First-principles data

rev-vdW-DF2 run on a 5-layer stack of WSe2 in AbA CaC AbA BcB CbC stacking, sites lettered from the bottom, anions in capitals (remark: not checked against measurements) finished: perpendicular separation of neighbouring atomic planes across the gap between layers 1 and 2 from the bottom = 3.187 angstrom, perpendicular separation of neighbouring atomic planes across the gap between layers 2 and 3 from the bottom = 3.186 angstrom, perpendicular separation of neighbouring atomic planes across the gap between layers 3 and 4 from the bottom = 3.185 angstrom, perpendicular separation of neighbouring atomic planes across the gap between layers 4 and 5 from the bottom = 3.177 angstrom
optB86b-vdW run on 5-layer stack of BN in Ab Ca Ab Bc Cb stacking, stacking sequence read from the bottom up, capital letters denote anions (remark: not checked against measurements) finished: perpendicular separation of neighbouring atomic planes across the gap between layers 1 and 2 from the bottom = 3.255 angstrom, perpendicular separation of neighbouring atomic planes across the gap between layers 2 and 3 from the bottom = 3.247 angstrom, perpendicular separation of neighbouring atomic planes across the gap between layers 3 and 4 from the bottom = 3.251 angstrom, perpendicular separation of neighbouring atomic planes across the gap between layers 4 and 5 from the bottom = 3.275 angstrom
rev-vdW-DF2 run on 7L-MoS2 in the AbA/BcB/CaC/AbA/BcB/CaC/AbA stacking configuration, stacking sequence read from the bottom up, capital letters denote anions (remark: not checked against measurements) finished: perpendicular separation of neighbouring atomic planes across the gap between layers 1 and 2 from the bottom = 3.016 angstrom, perpendicular separation of neighbouring atomic planes across the gap between layers 2 and 3 from the bottom = 3.016 angstrom, perpendicular separation of neighbouring atomic planes across the gap between layers 3 and 4 from the bottom = 3.017 angstrom, perpendicular separation of neighbouring atomic planes across the gap between layers 4 and 5 from the bottom = 3.017 angstrom, perpendicular separation of neighbouring atomic planes across the gap between layers 5 and 6 from the bottom = 3.016 angstrom, perpendicular separation of neighbouring atomic planes across the gap between layers 6 and 7 from the bottom = 3.017 angstrom
r²SCAN+rVV10 run on a 5-layer stack of WS2 in AbA BcB CaC BcB CbC stacking, sites lettered from the bottom, anions in capitals finished: perpendicular separation of neighbouring atomic planes across the gap between layers 1 and 2 from the bottom = 3.129 angstrom, perpendicular separation of neighbouring atomic planes across the gap between layers 2 and 3 from the bottom = 3.119 angstrom, perpendicular separation of neighbouring atomic planes across the gap between layers 3 and 4 from the bottom = 3.120 angstrom, perpendicular separation of neighbouring atomic planes across the gap between layers 4 and 5 from the bottom = 3.138 angstrom